formula; symmetry; case; theory; strain energy E_s [meV atom⁻¹]; mean in-plane stress (negative in compression) [GPa]
TiZrGe (titanium zirconium germanide); Cmcm, no. 63; biaxially strained by +1.2% in the (001) plane; PET-MAD-S 1.6 (machine-learned potential); 3.369; 2.373